DFT results

the reaction Co(acac)3(g) + Si2Cl6(g) + 15/2 H2(g) → CoSi2(s) + 2 CH2CO(g) + 5 C2H4(g) + CO(g) + 6 HCl(g) + 3 H2O(g), acac: acetylacetonate
functional: ωB97M-V with measured sublimation enthalpies and rev-vdW-DF2's formation energy of the solid
remark: this method missed its lab check
reaction enthalpy ΔH at T = 298 K: 7.79 eV

Si(100)-(2×1):Cl with one Cl on each dimer atom, etch step (*Ge)SiCl3 + *Ge-Cl → *Ge-*Ge + SiCl4(g) (SiCl4 leaving, with a neighbour's Cl; once the site has reacted with 2 Cl2; Ge in place of three of the site's Si neighbours), 1.18 nm² surface cell
functional: r2SCAN+rVV10
remark: this method missed its lab check on barriers; includes the strain of a crowded layer; other bonds change too
energy barrier of the back reaction from the adsorbed products: 1.62 eV

h-BN (space group P63/mmc), Ba on B's site
functional: r2SCAN+rVV10 with HSE06 band edges + a polaron self-interaction correction
remark: this method missed its lab check on levels
ZPL position for electron capture by a center of charge 0: 2.80 eV
relaxation energy E_rel (electron capture, initial charge 0): 0.68 eV
average phonon energy for electron capture in charge state 0: 105 meV
configuration-coordinate crossing-point barrier for electron capture by the 0 charge state: 1.66 eV
emission FWHM at 300 K for electron capture in charge state 0: 0.64 eV

bare alpha-Al2O3 (0001), F atom (bonded to Mo; F-Mo 1.83 Å; one of 3 alike) of intact adsorbed MoF6, adsorption density 0.73 nm⁻²
functional: r2SCAN ΔSCF on r2SCAN+rVV10 geometries
remark: not checked against measurements; partly dissociated, with a bond stretched by over 18%; at best metastable, as a reacted form is lower; a bond of the surface opens; less sure, as electrons probably drifted into a level that the hole pulls down
chemical shift ΔE_b of the fluorine 1s binding energy relative to fluorine bonded to molybdenum in MoF6 vapour: -2.59 eV
final-state contribution to the F 1s core-level shift relative to F bonded to Mo in gas-phase MoF6: -1.44 eV

gas-phase reaction Zr(OMe)4(PMe3) → Zr(OMe)4 + PMe3
functional: ωB97M-V//PBE0-D3(BJ)
remark: not checked against measurements
bond dissociation enthalpy, ΔH_298: 42.2 kJ mol⁻¹
reaction Gibbs free energy at 298 K and 1 bar: 1 kJ mol⁻¹
reaction Gibbs free energy at 500 K and 1 bar: -30 kJ mol⁻¹
reaction Gibbs free energy at 700 K and 1 bar: -61 kJ mol⁻¹

clean (111) surface of platinum, reaction [C4H9S]* + Ru(tmm)(CO)3 → [C4H9S]Ru(tmm)(CO)2* + CO (Ru(tmm)(CO)3 = tricarbonyl(trimethylenemethane)ruthenium) at a full inhibitor layer of butanethiol (bound by BuSH → C4H9S* + ½ H2; 5.4 per nm²), cell footprint 1.67 nm², gas pressure set to 10 Pa
functional: transition-state theory on r2SCAN+rVV10
remark: not checked against measurements; from a constrained structure, not a true saddle; the final products' energy is unknown; with estimated vibrations
log10 of the site-normalized net reaction rate in s⁻¹ at 150 °C, with competing channels neglected: -56.3
log10 of the site-normalized net reaction rate in s⁻¹ at 250 °C, with competing channels neglected: -45.9
log10 of the site-normalized net reaction rate in s⁻¹ at 350 °C, with competing channels neglected: -38.8

the gas-phase dissociative ionization e⁻ + i-C3F7I → CF3CFI⁺ + CF3 + 2 e⁻, parent molecule: heptafluoro-2-iodopropane
functional: ωB97M-V//ωB97X-D3(BJ)
thermochemical threshold E_th(0 K): 12.38 eV

a Ga vacancy with added 2 H near the interface of amorphous HfO2 on amorphous InGa3Zn2O8, 3.0 Å into the amorphous InGa3Zn2O8 from interface 1
functional: HISS
remark: one site in one model; the defect moves or rebonds away from this site; includes a wider rearrangement of the stack; the passivant doesn't stay bonded at the defect; an unsure charge correction; not checked against measurements
E_b relative to 2 free H atoms (positive if bound), at fixed charge q = +2: 9.91 eV
E_b relative to 2 free H atoms (positive if bound), at fixed charge q = +1: 8.88 eV
energy required to remove 2 H as free atoms, with E_F at the VBM of amorphous InGa3Zn2O8: 9.63 eV

dissociation of adsorbed SiH2 into adsorbed SiH and H on Ru(10-15)
functional: optB88-vdW//rev-vdW-DF2
remark: the same calculation in rev-vdW-DF2 missed its lab check
activation barrier relative to the adsorbed reactant: 0.01 eV

gas-phase dissociation SeH(tBu)⁺ → SeH⁺ + tBu
functional: ωB97M-V//ωB97X-D3(BJ)
remark: not checked against measurements
fragmentation energy at 0 K: 3.77 eV

polar orthorhombic HfO2 with Ce substituting for 9.38% of the cations, stress-free, one SQS (Hf29Ce3O64), homogeneous switching, polar layers become spacers and spacers become polar
functional: r2SCAN+rVV10
average anion displacement relative to the cations: 0.546 angstrom
mean effective charge of an anion over its switching displacement: -1.94 e

the aqueous cleavage of the Si-O bond of Si(OSiH3)2(OCH3)-OSiH3 (a cluster model of SiO2) by water, 3 further explicit waters, in pure water, associative path
functional: ωB97M-V/SMD//B3LYP-D4
remark: this method missed its lab check
ΔE‡_elec(gas) contribution to ΔG‡ (25 °C): 11.3 kJ mol⁻¹
contribution of implicit solvation to the free energy of activation at 25 °C: 0.4 kJ mol⁻¹
ΔZPE‡ at 25 °C: 14.9 kJ mol⁻¹
ΔH‡_thermal (25 °C, excl. ZPE): -7.4 kJ mol⁻¹
activation entropy term −TΔS‡ at 25 °C: 65.2 kJ mol⁻¹

gas-phase insertion Pt(MeCp)(CH3)3 + SiCl2 → Pt(SiCl2CH3)(MeCp)(CH3)2
functional: ωB97X-D3(BJ)
Pt–C bond distance (reacting bond, first reactant): 2.05 angstrom
Pt–C Mayer bond order in the first reactant (reacting bond): 0.95
atomic charge of Pt in the first reactant from Hirshfeld population analysis: 0.49 e

nitrogen-containing SiO2 on the ±(0001) surfaces of 4H-SiC, added O atom (bonded to 1 C at 1.37 Å and 1 Si at 1.58 Å with an angle of 143°; 0.5 Å into the 4H-SiC from the interface at the C face (000-1) of 4H-SiC) at interstitial O (charge 0; 0.5 Å into the 4H-SiC from the interface at the C face (000-1) of 4H-SiC) in a stack
functional: HSE06
remark: one small model of the interface; a lower structure may be missing
ground-state IAO charge of O: -0.65 e

3C-SiC (space group #216), substitutional S impurity at the C site, charge +2, defect conc. 1E20 cm-3, w/o free-carrier scattering
functional: PBEsol (partly with r2SCAN force constants) + T-matrix and Boltzmann transport
remark: the same calculation in r2SCAN missed its lab check on dopants that give free carriers; the defect's scattering is probably a little low; may not be converged in the phonon mesh
κ_lat at 300 K with the defect modeled as a pure force-constant perturbation: 345 W/(m·K)

indium zinc oxide (amorphous, 1 In per 5 Zn), O atom (bonded to 4 Zn; 3.39 Å from the defect) at an O vacancy (charge +2; the missing O was bonded to 4 Zn; nearest metals Zn at 1.7 Å, Zn at 2.1 Å, Zn at 2.9 Å, Zn at 2.9 Å and Zn at 3.0 Å)
functional: HSE06 on r2SCAN geometries
remark: such values missed their lab check; a learned potential made the glass
¹⁷O NMR quadrupolar coupling parameter C_Q: -1.92 MHz